Computed values

When the reaction Ta-O + HCl → Ta-Cl + H-O of one molecule with one Ta-O bond in Ta2O5 in the amorphous state (final state, r(Ta–O) = 1.92 Å before reaction, one bond chosen for a low product energy, attacked TaO_5, leaving OTa_2, angle to the bond 132°) is calculated with r2SCAN+rVV10 (remark: a learned potential made the glass; other bonds change too; the molecule splits at another bond first; the attacked bond doesn't fully break), the distance from the attacked Ta to the leaving O is 2.11 Å, the distance from the attacked Ta to the molecule's Cl is 3.05 Å, the distance from the molecule's Cl to the transferred H is 2.67 Å and the distance from the leaving O to the transferred H is 0.99 Å.